DFT results

## Sn–O bond cleavage in Sn(OH)₃-OSn(OH)₃ (a cluster model of SnO₂) by Cl⁻ in aqueous solution, 3 further explicit waters, etchant at 1 mol/L, a path on which the metal first binds the new group
ωB97M-V/C-PCM//B3LYP-D4 results
remark: this method missed its lab check; the change with temperature is unreliable; the metal has fewer neighbors than in many solids, so may react far more easily than its film; the metal may hold too few waters; ωB97M-V's barriers on metals are below measured ones; forms with a further bridge, which can be much lower, were left out
log₁₀(k_TST/s⁻¹) per bond (80 °C, [etchant] = 1 M): 6.6

## the aqueous cleavage of the Si-C bond of SiF3-CH3 (a cluster model of a low-k organosilicate) by OH⁻, no further explicit waters, etchant at 1 mol/L, associative path
PBE0-D3(BJ)/SMD//B3LYP-D4 results
remark: this method missed its lab check; the change with temperature is unreliable; with so few waters the separated reactants lie too high, so the etchant seems too reactive
log₁₀(k_TST/s⁻¹) per bond (80 °C, [etchant] = 1 M): -8.4

## aqueous cleavage of the Zn-O bond of Zn(OH)(H2O)2-OZn(OH)(H2O)2 (a cluster model of an oxide of In, Ga, Zn or Sn, such as IGZO or ITO) by water, 3 further explicit waters, in pure water, hydrolysis
PBE0-D3(BJ)/SMD//B3LYP-D4 results
remark: this method missed its lab check; the change with temperature is unreliable; the metal has fewer neighbors than in many solids, so may react far more easily than its film; the metal may hold too few waters; ωB97M-V's barriers on metals are below measured ones; forms with a further bridge, which can be much lower, were left out
log10 of the Eyring rate constant per bond (s⁻¹) in pure water at 80 °C: 7.0
log10 of the Eyring rate constant per bond (s⁻¹) in pure water at 160 °C: 7.4

## the aqueous cleavage of the Si-Ge bond of SiH(GeH3)(SiH3)-GeH3 (a cluster model of SiGe) by OH⁻, 3 further explicit waters, etchant at 1 mol/L, direct path with no adduct
LC-ωPBE-D3(BJ)/SMD//B3LYP-D4 results
remark: this method missed its lab check; the change with temperature is unreliable; ωB97M-V's barriers for Ge and SiGe are far above those from measured etch rates
log₁₀(k_TST/s⁻¹) per bond (80 °C, [etchant] = 1 M): 0.3

## SiH₂(SiH₃)-SiH₃ + HF + H₃O⁺ (aqueous Si–Si cleavage, Si cluster model), 3 further explicit waters, etchant at 1 mol/L, its parts already together, direct path with no adduct
PBE0-D3(BJ)/SMD//B3LYP-D4 results
remark: this method missed its lab check; the change with temperature is unreliable
log10 of the per-bond transition state theory rate in s⁻¹ at 80 °C with 1 M preformed etchant complex: -9.3

## the aqueous cleavage of the Hf-O bond of Hf(OH)3-OAl(OH)2(H2O) (a cluster model of doped or mixed HfO2) by H3PO4, 3 further explicit waters, etchant at 1 mol/L, a path on which the metal first binds the new group
r²SCAN-D4/SMD//B3LYP-D4 results
remark: this method missed its lab check; the change with temperature is unreliable; the metal has fewer neighbors than in many solids, so may react far more easily than its film; the metal may hold too few waters; ωB97M-V's barriers on metals are below measured ones; forms with a further bridge, which can be much lower, were left out
log₁₀(k_TST/s⁻¹) per bond (80 °C, [etchant] = 1 M): 4.9
log₁₀(k_TST/s⁻¹) per bond (160 °C, [etchant] = 1 M): 6.2

## the aqueous oxidation of the Si-Si bond of Si(OSiH3)(SiH3)2-SiH3 (a cluster model of silicon under its native oxide) by peracetic acid, 3 further explicit waters, etchant at 1 mol/L, multistep oxidation
LC-ωPBE-D3(BJ)/SMD//B3LYP-D4 results
remark: this method missed its lab check; the change with temperature is unreliable
log₁₀(k_TST/s⁻¹) per bond (80 °C, [etchant] = 1 M): -5.7

## HF-mediated Si–O bond scission in the SiO₂ model cluster Si(OSiH₃)₂Cl-OSiH₃ in water, 3 further explicit waters, etchant at 1 mol/L, associative path
PBE0-D3(BJ)/SMD//B3LYP-D4 results
remark: this method missed its lab check; the change with temperature is unreliable
log₁₀(k_TST/s⁻¹) per bond (80 °C, [etchant] = 1 M): 2.3

## aqueous cleavage of the Si-Si bond of Si(OSiH3)(SiH3)2-SiH3 (a cluster model of silicon under its native oxide) by F⁻, 3 further explicit waters, etchant at 1 mol/L, associative path
LC-ωPBE-D3(BJ)/SMD//B3LYP-D4 results
remark: this method missed its lab check; the change with temperature is unreliable
log₁₀(k_TST/s⁻¹) per bond (80 °C, [etchant] = 1 M): -4.8

## aqueous hydrolysis of the Si-N bond of Si(NHSiH₃)₂(OH)-NHSiH₃ (Si3N4 cluster model) assisted by ethylenediamine (EDA), 3 further explicit waters, etchant at 1 mol/L, associative path
PBE0-D3(BJ)/SMD//B3LYP-D4 results
remark: this method missed its lab check; the change with temperature is unreliable; ωB97M-V's Si-N barriers are far below those from measured etch rates
log₁₀(k_TST/s⁻¹) per bond (80 °C, [etchant] = 1 M): 1.3

## the aqueous cleavage of the Si-O bond of Si(OSiH3)2(OH)-OSiH3 (a cluster model of SiO2) by HF with HCl, 3 further explicit waters, etchant at 1 mol/L, its parts already together, associative path
LC-ωPBE-D3(BJ)/SMD//B3LYP-D4 results
remark: this method missed its lab check; the change with temperature is unreliable
log10 of the per-bond transition state theory rate in s⁻¹ at 80 °C with 1 M preformed etchant complex: 1.1

## aqueous cleavage of the Si-Si bond of Si(OH)-Si at a corner of a ten-atom cage cut from silicon and capped with H, as on a (111) face (a cluster model of silicon) by F⁻, 3 further explicit waters, etchant at 1 mol/L, associative path
ωB97M-V/C-PCM//B3LYP-D4 results
remark: this method missed its lab check; the change with temperature is unreliable
log₁₀(k_TST/s⁻¹) per bond (80 °C, [etchant] = 1 M): 2.7

## Si-Si bond cleavage by aqueous OH⁻ at SiH₂-SiH₂ in the SiH₂(SiH₂)₅ ring cluster model of amorphous silicon, 3 further explicit waters, etchant at 1 mol/L, associative path
ωB97M-V/C-PCM//B3LYP-D4 results
remark: this method missed its lab check; the change with temperature is unreliable
log₁₀(k_TST/s⁻¹) per bond (80 °C, [etchant] = 1 M): 4.5

## Si-H bond cleavage in Si(GeH₃)(OH)₂-H (a cluster model of SiGe) by F⁻ in aqueous solution, 3 further explicit waters, etchant at 1 mol/L, associative path
ωB97M-V/C-PCM//B3LYP-D4 results
remark: this method missed its lab check; the change with temperature is unreliable
log₁₀(k_TST/s⁻¹) per bond (80 °C, [etchant] = 1 M): 2.5

## acid hydrolysis of the Si–C bond in Si(OH)₃-C(SiH₃)₃ (a cluster model of SiC or SiCO) by H₃O⁺ in aqueous solution, 3 further explicit waters, etchant at 1 mol/L, associative path
r²SCAN-D4/SMD//B3LYP-D4 results
remark: this method missed its lab check; the change with temperature is unreliable; probably too high, as the hydronium must stay beside the bond
log₁₀(k_TST/s⁻¹) per bond (80 °C, [etchant] = 1 M): -12.8
log₁₀(k_TST/s⁻¹) per bond (160 °C, [etchant] = 1 M): -10.0

## aqueous acid attack by H₃O⁺ on cluster-modeled SiBN (Si(NH₂)₃-NHBH₂) with hydrolytic Si-N bond rupture, 3 further explicit waters, etchant at 1 mol/L, associative path
r²SCAN-D4/SMD//B3LYP-D4 results
remark: this method missed its lab check; the change with temperature is unreliable; probably overstates the barrier, as another protonated group would leave first; ωB97M-V's Si-N barriers are far below those from measured etch rates
log₁₀(k_TST/s⁻¹) per bond (80 °C, [etchant] = 1 M): -3.1
log₁₀(k_TST/s⁻¹) per bond (160 °C, [etchant] = 1 M): -0.2

## Si-Si bond cleavage in Si(SiH₃)₂(OH)-SiH₃ (a cluster model of silicon) by HF in aqueous solution, 4 further explicit waters, etchant at 1 mol/L, associative path
ωB97M-V/C-PCM//B3LYP-D4 results
remark: this method missed its lab check; the change with temperature is unreliable
log₁₀(k_TST/s⁻¹) per bond (80 °C, [etchant] = 1 M): -4.1

## aqueous cleavage of the Si-N bond of Si(SiH3)(NH2)2-NHSiH3 (a cluster model of silicon-rich nitride) by OH⁻, 3 further explicit waters, etchant at 1 mol/L, associative path
PBE0-D3(BJ)/SMD//B3LYP-D4 results
remark: this method missed its lab check; the change with temperature is unreliable; ωB97M-V's Si-N barriers are far below those from measured etch rates
log₁₀(k_TST/s⁻¹) per bond (80 °C, [etchant] = 1 M): 3.3

## Si–Cl bond cleavage in SiCl₂(OH)-Cl by F⁻ in aqueous solution, 3 further explicit waters, etchant at 1 mol/L, associative path
ωB97M-V/C-PCM//B3LYP-D4 results
remark: this method missed its lab check; the change with temperature is unreliable
log₁₀(k_TST/s⁻¹) per bond (80 °C, [etchant] = 1 M): 6.9

## the aqueous cleavage of the Si-O bond of Si(OSiH3)(OH)2-OSiH3 (a cluster model of SiO2) by NH3, 3 further explicit waters, etchant at 1 mol/L, associative path
LC-ωPBE-D3(BJ)/SMD//B3LYP-D4 results
remark: this method missed its lab check; the change with temperature is unreliable
log₁₀(k_TST/s⁻¹) per bond (80 °C, [etchant] = 1 M): -6.6

## SiF-NH + OH⁻ reaction (aq, Si–N cleavage, corner site of the Si₄(NH)₆ cage model of silicon nitride, other corners bearing H), 3 further explicit waters, etchant at 1 mol/L, associative path
r²SCAN-D4/SMD//B3LYP-D4 results
remark: this method missed its lab check; the change with temperature is unreliable; ωB97M-V's Si-N barriers are far below those from measured etch rates
log₁₀(k_TST/s⁻¹) per bond (80 °C, [etchant] = 1 M): 4.0

## aqueous cleavage of the Ti-N bond of Ti(NH2)3-NHTi(NH2)3 (a cluster model of a nitrogen-rich nitride of Ti) by acid hydrolysis with H3O⁺, 3 further explicit waters, etchant at 1 mol/L, hydrolysis
r²SCAN-D4/SMD//B3LYP-D4 results
remark: this method missed its lab check; the change with temperature is unreliable; the metal has fewer neighbors than in many solids, so may react far more easily than its film; the metal may hold too few waters; ωB97M-V's barriers on metals are below measured ones; forms with a further bridge, which can be much lower, were left out
log₁₀(k_TST/s⁻¹) per bond (80 °C, [etchant] = 1 M): 5.8
log₁₀(k_TST/s⁻¹) per bond (160 °C, [etchant] = 1 M): 7.2

## aqueous cleavage of the Si-H bond of Si-H at a corner of a ten-atom cage cut from silicon and capped with H, as on a (111) face (a cluster model of silicon) by HF2⁻, 3 further explicit waters, etchant at 1 mol/L, associative path
ωB97M-V/C-PCM//B3LYP-D4 results
remark: this method missed its lab check; the change with temperature is unreliable
log₁₀(k_TST/s⁻¹) per bond (80 °C, [etchant] = 1 M): -7.5

## neutral aqueous hydrolysis of the Si–O linkage in a Si(NH₂)(OH)₂-OSiH₃ cluster representing silicon oxynitride, 3 further explicit waters, in pure water, associative path
PBE0-D3(BJ)/SMD//B3LYP-D4 results
remark: this method missed its lab check; the change with temperature is unreliable; probably overstates the barrier, as another protonated group would leave first
log10 of the Eyring rate constant per bond (s⁻¹) in pure water at 80 °C: 3.1
log10 of the Eyring rate constant per bond (s⁻¹) in pure water at 160 °C: 3.4

## HF-mediated Zr–O bond scission in the ZrO₂ model cluster ZrF₃-OZr(OH)₃ in water, 3 further explicit waters, etchant at 1 mol/L, a path on which the metal first binds the new group
PBE0-D3(BJ)/SMD//B3LYP-D4 results
remark: this method missed its lab check; the change with temperature is unreliable; another path, with a much lower barrier, may be taken instead; the metal has fewer neighbors than in many solids, so may react far more easily than its film; the metal may hold too few waters; ωB97M-V's barriers on metals are below measured ones; forms with a further bridge, which can be much lower, were left out
log₁₀(k_TST/s⁻¹) per bond (80 °C, [etchant] = 1 M): 5.4

## aqueous Si–N hydrolysis of the Si(NHSiH₃)(OH)₂-NHSiH₃ cluster model of SiN_x with water as the attacking species, 3 further explicit waters, in pure water, associative path
r²SCAN-D4/SMD//B3LYP-D4 results
remark: this method missed its lab check; the change with temperature is unreliable; ωB97M-V's Si-N barriers are far below those from measured etch rates
log10 of the Eyring rate constant per bond (s⁻¹) in pure water at 80 °C: -0.3
log10 of the Eyring rate constant per bond (s⁻¹) in pure water at 160 °C: 0.1

## HF/HCl-induced Si–O scission in Si(OSiH₃)(OH)₂-OSiH₃ (a cluster mimicking SiO₂) in aqueous medium, 3 further explicit waters, etchant at 1 mol/L, its parts already together, associative path
r²SCAN-D4/SMD//B3LYP-D4 results
remark: this method missed its lab check; the change with temperature is unreliable
log10 of the per-bond transition state theory rate in s⁻¹ at 80 °C with 1 M preformed etchant complex: 2.7

## Si-Br bond scission by HF in the halogen-etched Si model cluster Si(SiH₃)₃-Br in water, 3 further explicit waters, etchant at 1 mol/L, associative path
ωB97M-V/C-PCM//B3LYP-D4 results
remark: this method missed its lab check; the change with temperature is unreliable; rough, as its top isn't a saddle
log₁₀(k_TST/s⁻¹) per bond (80 °C, [etchant] = 1 M): 5.4

## aqueous oxidation of the Si-Si bond of Si(SiH3)(SnH3)(OH)-SiH3 (a cluster model of SiGeSn) by peracetic acid, 3 further explicit waters, etchant at 1 mol/L, multistep oxidation
ωB97M-V/C-PCM//B3LYP-D4 results
remark: this method missed its lab check; the change with temperature is unreliable
log₁₀(k_TST/s⁻¹) per bond (80 °C, [etchant] = 1 M): -2.6

## Si-Ge bond oxidation in an aqueous medium with H₂O₂ as the oxidizing agent (SiGe represented by a SiH₂(OH)-GeH₃ cluster), 3 further explicit waters, etchant at 1 mol/L, multistep oxidation
ωB97M-V/C-PCM//B3LYP-D4 results
remark: this method missed its lab check; the change with temperature is unreliable; ωB97M-V's barriers for Ge and SiGe are far above those from measured etch rates
log₁₀(k_TST/s⁻¹) per bond (80 °C, [etchant] = 1 M): -1.8

## aqueous Si–Si hydrolysis of the silicon model cluster Si(SiH₃)₂(OH)–SiH₃, 3 further explicit waters, in pure water, associative path
DLPNO-CCSD(T)/CBS//B3LYP-D4 plus ωB97M-V/SMD solvation results
remark: this method missed its lab check; the change with temperature is unreliable
log10 of the Eyring rate constant per bond (s⁻¹) in pure water at 80 °C: -6.1
log10 of the Eyring rate constant per bond (s⁻¹) in pure water at 160 °C: -4.1

## Zr(OH)₃-OZr(OH)₃ + 2 HF reaction (aqueous, Zr-O cleavage, ZrO₂ cluster model), 3 further explicit waters, etchant at 1 mol/L, its parts already together, a path on which the metal first binds the new group
r²SCAN-D4/SMD//B3LYP-D4 results
remark: this method missed its lab check; the change with temperature is unreliable; the metal has fewer neighbors than in many solids, so may react far more easily than its film; the metal may hold too few waters; ωB97M-V's barriers on metals are below measured ones; forms with a further bridge, which can be much lower, were left out
log10 of the per-bond transition state theory rate in s⁻¹ at 80 °C with 1 M preformed etchant complex: 6.0